DFT results

IrCo2 in I4/mcm, #140 was studied in MACE-MPA-0 (machine-learned potential) (remark: without LO-TO splitting), where its highest-frequency Γ mode without LO–TO splitting equals 243 cm-1.
WFeCu2Sb2 in P4mm, #99 (+3% [110] uniaxial strain) was studied in PET-OMat-S (machine-learned potential), where its energy difference ΔE with respect to the unstrained lattice equals 6.741 meV per atom and its axial stress under uniaxial loading (tensile positive) equals 4.274 GPa.
Within PBEsol, PbVN2 in R-3m, #166 (4 GPa) is found to have an average electron speed at the Fermi level of 4.307 10⁵ m/s.
Within PBEsol, MnPdNi2 in Pmmm (on the lattice of MnFeNi2) is found to have a net magnetization of 0.00 μB per atom.